First-principles data

gas-phase reaction IrCp(CO)(PEt3) → IrCp(CO) + PEt3 | a collision-limit estimate on PBE0-D3(BJ) (remark: not checked against measurements; a ground state's spin is unsure) | maximum possible log10 k∞ at 200 °C, k∞ in s⁻¹ -14.4 | maximum possible log10 k∞ at 300 °C, k∞ in s⁻¹ -8.3 | maximum possible log10 k∞ at 400 °C, k∞ in s⁻¹ -4.0
gas-phase reaction GaH2Et → GaHEt + H | a collision-limit estimate on ωB97M-V//PBE0-D3(BJ) (remark: not checked against measurements) | maximum possible log10 k∞ at 200 °C, k∞ in s⁻¹ -20.4 | maximum possible log10 k∞ at 300 °C, k∞ in s⁻¹ -13.9 | maximum possible log10 k∞ at 400 °C, k∞ in s⁻¹ -9.3
gas-phase reaction In(hmds)3 → In(hmds)2 + hmds, hmds: bis(trimethylsilyl)amido | a collision-limit estimate on PBE0-D3(BJ) (remark: not checked against measurements) | maximum possible log10 k∞ at 200 °C, k∞ in s⁻¹ -13.5 | maximum possible log10 k∞ at 300 °C, k∞ in s⁻¹ -7.0 | maximum possible log10 k∞ at 400 °C, k∞ in s⁻¹ -2.5
gas-phase reaction Si(SiH3)(NMe2)3 → Si(SiH3)(NMe2)2 + NMe2 | a collision-limit estimate on ωB97M(2)//PBE0-D3(BJ) (remark: not checked against measurements) | maximum possible log10 k∞ at 200 °C, k∞ in s⁻¹ -23.1 | maximum possible log10 k∞ at 300 °C, k∞ in s⁻¹ -15.5 | maximum possible log10 k∞ at 400 °C, k∞ in s⁻¹ -10.2